Simulation summary

Crystal & Space group & Case & Method & Result \\
\hline
CaScZn4 & F-43m, no. 216 & - & DFT-r2SCAN & unit cell dimension a 7.540 Å \\
YFBr2 & P63/mmc, no. 194 & - & HSE06+D3 & unit cell dimension a 3.960 Å; cell parameter along the c axis 14.36 Å; theoretical density 4.560 g/cc; mean nearest-neighbour distance 2.635 Å; avg. interlayer spacing 7.180 Å \\
WPt6Cu5 & Cmmm & - & DFT-r2SCAN & unit cell dimension a 3.915 Å; unit-cell edge length b 11.75 Å; cell parameter along the c axis 7.231 Å; theoretical density 16.70 g/cc; mean nearest-neighbour distance 2.655 Å; average bond length from Pt to its 12 closest atoms 2.699 Å \\
CaO3 & Aea2 & - & DFT-HSE06 & unit cell dimension a 5.788 Å; unit-cell edge length b 6.052 Å; cell parameter along the c axis 5.614 Å; theoretical density 2.975 g/cc; mean nearest-neighbour distance 1.670 Å; minimum atomic pair distance r_min 1.431 Å \\
NbRu2In & Fm-3m, no. 225 & - & DFT-r2SCAN & unit cell dimension a 6.346 Å; theoretical density 10.65 g/cc; mean nearest-neighbour distance 2.748 Å; average bond length from In to its 8 closest atoms 2.748 Å \\
ZrV2B2 & I4/mmm, no. 139 & - & DFT-r2SCAN & unit cell dimension a 3.417 Å; cell parameter along the c axis 9.967 Å \\
Ba2Pt5Si & I4mm, no. 107 & Sn-on-Si substitution (Sn_{Si}), substituted fraction x = 1/4 & DFT-r2SCAN & unit cell dimension a 5.934 Å; cell parameter along the c axis 10.63 Å; ⟨d⟩ from the doped site to its 5 NNs 2.661 Å; relative change in mean atomic volume 2.749 % \\
La2AgSi3 & P-6m2, no. 187 & - & DFT-r2SCAN & unit cell dimension a 4.258 Å; cell parameter along the c axis 8.710 Å; theoretical density 5.705 g/cc; mean nearest-neighbour distance 2.726 Å; minimum atomic pair distance r_min 2.459 Å \\
delafossite copper aluminum oxide & R-3m, no. 166 & Ti-on-Cu substitution (Ti_{Cu}), substituted fraction x = 1/13 & DFT-HSE06 & unit cell dimension a 2.858 Å; cell parameter along the c axis 17.05 Å; ⟨d⟩ from the doped site to its 2 NNs 1.951 Å; relative change in mean atomic volume 0.869 % \\
Au4AgZn2Al & R-3m, no. 166 & - & DFT-r2SCAN & unit cell dimension a 4.489 Å; cell parameter along the c axis 22.34 Å \\
NbVC & Pnma & - & DFT-r2SCAN & unit cell dimension a 10.59 Å; unit-cell edge length b 2.978 Å; cell parameter along the c axis 4.761 Å; theoretical density 6.893 g/cc; mean nearest-neighbour distance 2.073 Å; minimum atomic pair distance r_min 2.029 Å \\
Ta2WMo8 & C2/m, no. 12 & - & DFT-r2SCAN & unit cell dimension a 16.23 Å; unit-cell edge length b 3.169 Å; cell parameter along the c axis 7.119 Å; theoretical density 12.36 g/cc; mean nearest-neighbour distance 2.720 Å; conventional unit cell angle β 105.4 ° \\